Simulation summary

Formula, Space group, System, Method, Remark, Conduction band minimum below the vacuum level [eV], expt.
B-Ta2O5, C2/c, "(001) surface, 10.7 Å film", r2SCAN, -, 5.4, Ta2O5 (phase not stated): electron affinity = 3.3 eV
monoclinic ordered Rb0.4Na0.6Br, "C2/m, #12", "(010) facet, slab thickness = 8.9 Å", LDA, -, 2.0, -
monoclinic Si2CGe, "C2, #5", "(100) facet, slab thickness = 12.0 Å", PBEsol, -, 4.8, -
monoclinic calcium metavanadate, "C2/c, #15", "(110) facet, slab thickness = 14.0 Å", WC, -, 3.6, -
Cd4ZnSe5, R3m, "(11-20) surface, 6.3 Å film", optPBE-vdW, -, 4.4, -
monoclinic Ba2SrSn2Sb4, "C2/m, #12", "(010) facet, slab thickness = 5.3 Å", LDA, -, 3.0, -
monoclinic ordered Cs0.5Rb0.5BiS2, "C2, #5", "(100) facet, slab thickness = 7.8 Å", r2SCAN, -, 2.3, -
tetragonal SnGe4C, "I-4m2, #119", "(100) facet, 3.8 Å layer with hydrogen surface passivation", HISS, doubtful: this k-mesh is coarse for a metal, 3.5, -
Sc4OsCl4, C2/c, "(110) surface, 15.9 Å film", OFR2, -, 2.6, -
hexagonal calcium oxide, "P63/mmc, #194", "(10-11) facet, slab thickness = 8.3 Å", PBEsol, -, 2.9, CaO (Fm-3m): electron affinity = 1 eV
monoclinic AgInZrTe3, "P21/m, #11", "(010) facet, slab thickness = 4.1 Å", LDA, -, 4.6, -
Ba2NiF6, -, "(0001) surface slab, around 9 Å in thickness, indices relative to the ordered structure's axes, outermost Ba exchanged for Pb", TASK, -, 2.4, -